Simulation summary

At the DFT-HSE06 level, 2H-aluminium phosphide shows a magnetization M of 0.00 μB/atom. At the r2SCAN+rVV10 level, MnCrNbO6 (P312) shows a magnetization M of 0.00 μB/atom.